First-principles data

SCAN gives AsGaAlSb3 [Imm2, no. 44] (remark: doubtful: it includes the strain energy of another functional's geometry) a formation energy per atom of 0.1 eV per atom.

DFT-PBE gives Pb2SbTaO6 [Fm-3m, no. 225] a formation energy per atom of -1.6 eV per atom.